Computed values

tetragonal AlZn3Au4 in I4/mmm / DFT (r2SCAN) / wavelength of the reflectance dip 500 nm / reflectance at the dip minimum 70 %
L12 Ir3U / DFT (r2SCAN) / wavelength of the reflectance dip 450 nm / reflectance at the dip minimum 50 %
orthorhombic Pd3Y2 in Immm / DFT (r2SCAN) / wavelength of the reflectance dip 420 nm / reflectance at the dip minimum 41 %
monoclinic Y6P3TeSe2 in C2/m / DFT (r2SCAN) / wavelength of the reflectance dip 650 nm / reflectance at the dip minimum 13 %
monoclinic MnH2Se2 in C2/m / r2SCAN+rVV10 / wavelength of the reflectance dip 420 nm / reflectance at the dip minimum 27 %
tetragonal In2Ag2Pd2ZrHf in P-4m2 / DFT (r2SCAN) / wavelength of the reflectance dip 420 nm / reflectance at the dip minimum 36 %
rhombohedral La8P3NSe4 in R-3m / r2SCAN+rVV10 / wavelength of the reflectance dip 720 nm / reflectance at the dip minimum 6 %
WNiIr2 in I4/mmm / DFT (r2SCAN) / wavelength of the reflectance dip 540 nm / reflectance at the dip minimum 54 %
CaTi4Ir5 in P4/mmm / DFT (r2SCAN) / wavelength of the reflectance dip 540 nm / reflectance at the dip minimum 51 %
Y2IrSe in R-3m / DFT (r2SCAN) / wavelength of the reflectance dip 450 nm / reflectance at the dip minimum 30 %
La2Pd4As3Te in P-4m2 / DFT (r2SCAN) / wavelength of the reflectance dip 560 nm / reflectance at the dip minimum 43 %
orthorhombic InIr2B2 in Fddd / DFT (r2SCAN) / wavelength of the reflectance dip 510 nm / reflectance at the dip minimum 38 %
tetragonal Rh2LaBaN2 in P-4m2 / DFT (r2SCAN) / wavelength of the reflectance dip 610 nm / reflectance at the dip minimum 38 %
YSc2ZrN4 in P2/m / DFT (r2SCAN) / wavelength of the reflectance dip 660 nm / reflectance at the dip minimum 1 %
rhombohedral SnNi2Sr in R-3m / DFT (r2SCAN) / wavelength of the reflectance dip 620 nm / reflectance at the dip minimum 41 %
TiTaAlC in P63mc / DFT (r2SCAN) / wavelength of the reflectance dip 490 nm / reflectance at the dip minimum 41 %